(110)-oriented ErTl surface (Pm-3m, no. 221), film thickness 5.3 Å; r²SCAN (remark: doubtful); average DOS within approximately ±0.2 eV of the Fermi level 3.137 states/eV per atom
(100)-oriented VMo8 surface (I4/mmm, no. 139), film thickness 9.3 Å; AM05; average DOS within approximately ±0.2 eV of the Fermi level 0.917 states/eV per atom
V2CrCo (P4/mmm, no. 123); PBEsol; average DOS within approximately ±0.2 eV of the Fermi level 0.985 states/eV per atom; avg. Fermi velocity vF 2.320 10⁵ m/s; degree of spin polarisation around EF 30.32 %; Hill-averaged shear modulus GH 79.66 GPa; Young's modulus E in the Hill approximation 214.6 GPa; elastic stiffness constant C11 383.4 GPa
(001)-oriented CaPd4P2 surface (P42/mnm, no. 136), film thickness 7.4 Å; HSE06; average DOS within approximately ±0.2 eV of the Fermi level 0.624 states/eV per atom
(001)-oriented Y3Cu2Zn4 surface (C2/m, no. 12), film thickness 22.7 Å; r2SCAN+SOC; average DOS within approximately ±0.2 eV of the Fermi level 0.754 states/eV per atom
(100)-oriented Hf2TiGe2 surface (P4/mbm, no. 127), film thickness 10.3 Å; PBEsol; average DOS within approximately ±0.2 eV of the Fermi level 1.064 states/eV per atom
(001)-oriented PtPd2Cu surface (Cmcm, no. 63), film thickness 9.6 Å; r2SCAN+D3(BJ) (remark: doubtful); average DOS within approximately ±0.2 eV of the Fermi level 1.347 states/eV per atom
Ag3Sn (Imm2, no. 44); HSE06; average DOS within approximately ±0.2 eV of the Fermi level 0.245 states/eV per atom; avg. Fermi velocity vF 11.41 10⁵ m/s
WTiSi2C4 (P3m1, no. 156); N12; average DOS within approximately ±0.2 eV of the Fermi level 0.301 states/eV per atom
(11-20)-oriented Sc2SbS surface (R3m, no. 160), film thickness 7.4 Å; r2SCAN+SOC; average DOS within approximately ±0.2 eV of the Fermi level 0.361 states/eV per atom
(010)-oriented ScZrZn3 surface (Cmcm, no. 63), film thickness 12.7 Å; PBEsol; average DOS within approximately ±0.2 eV of the Fermi level 0.898 states/eV per atom
(100)-oriented LaZrNbN3 surface (P21/m, no. 11), film thickness 11.2 Å; mBEEF; average DOS within approximately ±0.2 eV of the Fermi level 0.384 states/eV per atom
AgZn4 (C2/m), (001) surface, 11.6 Å film; HSEsol; average DOS within approximately ±0.2 eV of the Fermi level 0.209 states/eV per atom
(010)-oriented Ti5Sb surface (Cmmm, no. 65), film thickness 13.0 Å; SCAN+rVV10; average DOS within approximately ±0.2 eV of the Fermi level 1.456 states/eV per atom
(100)-oriented Fe7Ir surface (I4/mmm, no. 139), film thickness 8.0 Å; r2SCAN+rVV10; average DOS within approximately ±0.2 eV of the Fermi level 0.727 states/eV per atom; maximum site-projected spin moment 3.104 μB
(010)-oriented Ta5Sn surface (Cmmm, no. 65), film thickness 20.5 Å; rev-vdW-DF2; average DOS within approximately ±0.2 eV of the Fermi level 0.901 states/eV per atom